DFT results

When the C–Be complex (C_B–Be_B) in cubic BN (charge 0, Cs symmetry, atom: the defect's C, with 4 N as neighbours) is calculated with r2SCAN, the on-site force constant along the stiffest axis (all other atoms fixed) is 43.2 eV/Å², the second-largest eigenvalue of the single-atom Hessian (all other atoms frozen) is 38.8 eV/Å² and the lowest eigenvalue of the single-atom Hessian (all other atoms frozen) is 37.4 eV/Å².